Simulation summary

DFT-PBEsol gives a single Al adatom on Al(111) with a 3:1 Al:Mo mixed surface layer (remark: the added element's arrangement is assumed) an adatom–Al bond length (shortest) at the lowest-barrier diffusion transition state of 2.70 Å, an adatom height at the transition state of the easiest hop, relative to the clean surface's outermost atom of 2.06 Å, a net Bader charge at the saddle point of the lowest-energy hopping path of 0.09 e and an absolute Hirshfeld spin moment of the adatom at the saddle point of the easiest hop of 0.00 μB.